First-principles data

| Formula | Symmetry | System | Functional | Remark | Result |
|---|---|---|---|---|---|
| interstitial F in a stack of amorphous HfO₂ between TiN(001) electrodes with 5.2 extra O per nm² | - | 2.3 Å into the electrode, measured from interface 1, 8.6×10¹³/cm² | LAK | one site in one model; the defect moves or rebonds away from this site; only metastable here | Bader charge of the F atom -0.88 e |
| Ga-Zn-O in the amorphous phase (Ga:Zn at. ratio 5:1) | - | O atom (bonded to 2 Ga and 1 Zn; 3.61 Å from the defect) at an O vacancy (charge +2; the missing O was bonded to 2 Ga and 1 Zn; nearest metals Ga at 2.0 Å, Zn at 2.4 Å, Ga at 2.9 Å, Ga at 3.0 Å and Ga at 3.1 Å) | HSE06 on r2SCAN geometries | such values missed their lab check; a learned potential made the glass; includes a lasting rearrangement of the glass | C_Q (e²qQ/h) of ¹⁷O 5.51 MHz |
| indium(III) phosphide | - | B_P center, -2 charge state, 1 × 10²⁰ defects per cm³, at 300 K within the relaxation time approximation, excluding scattering by free carriers | r2SCAN + T-matrix and Boltzmann transport | this method missed its lab check on dopants that give free carriers; the defect's scattering is probably a little low | frequency at which the cumulative κL reaches 50% of its total 1.3 THz; Λph at 50% cumulative κph 640 nm |
| CuAu-ordered Ga₀.₅Al₀.₅As | P4̄m2 | Pt_Al center, chemically ordered alloy, growth conditions giving the lowest formation energy, Δμ(Pt) = -1.24 eV, Δμ(Al) = -0.98 eV with respect to elemental Pt and Al | r2SCAN with HSE06 band edges | the defect may not keep this charge in a larger cell; not checked against measurements | formation energy (charge +3, Fermi level at VBM) 2.95 eV |
| elementary step CHCHCHCHCCHC* + O* → CCHCHCHCCHC* + OH* on Ru(101̄1) | - | - | RPBE//rev-vdW-DF2 | - | ETS − EIS, with the reactants adsorbed separately as the initial state 1.32 eV |
| amorphous In-Ga-Zn oxide (In:Ga:Zn = 1:1:2) | - | Zn atom (neighbours O at 1.95, 1.98 and 2.11 Å; nearest metal Zn at 2.73 Å; 2.84 Å from the defect) with the most spin in its sphere at an O vacancy holding one H (charge 0; as H on metal; the missing O was bonded to 1 Ga and 2 Zn; nearest metals Ga at 1.8 Å, Zn at 2.1 Å, Zn at 2.7 Å, Zn at 2.8 Å and Zn at 3.7 Å) | LAK on r2SCAN geometries | not checked against measurements; a learned potential made the glass; it may ionize in a larger cell; the isotropic part lacks core polarization; this form is never the stable one in HSE06 | isotropic ⁶⁷Zn hyperfine coupling constant 448 MHz; ⁶⁷Zn HFC tensor principal value of least magnitude 438 MHz; principal ⁶⁷Zn hyperfine coupling constant of intermediate magnitude 439 MHz; zinc-67 principal hyperfine parameter A of largest magnitude 468 MHz |
| elementary step WOCl₄* + Al* → WOCl₃* + AlCl* on W(110) | - | - | r2SCAN+rVV10//rev-vdW-DF2 | the same calculation in rev-vdW-DF2 missed its lab check; the barrier may be too low, as DFT didn't follow the whole path | ETS − EIS, with the reactants adsorbed separately as the initial state 0.26 eV |
| bare RuAl(110) surface | - | Cl atom (bonded to S, and to Ru of the surface) of intact adsorbed SOCl2, adsorbate coverage of 1.00 per nm² | r2SCAN ΔSCF on r2SCAN+rVV10 geometries | not checked against measurements; partly dissociated, with a bond stretched by over 18%; at best metastable, as a reacted form is lower | BE(Cl 2p3/2) + Φ(adsorbate-free surface) − BE(Cl 2p3/2, Cl bonded to S in SOCl₂ gas) -3.70 eV; Cl 2p3/2 initial-state shift vs. S-bound Cl in SOCl₂(g), adsorbate-free surface work function added -0.69 eV; Cl 2p3/2 final-state shift (screening part only) vs. S-bonded Cl in SOCl₂(g), after adding the adsorbate-free surface work function -3.01 eV |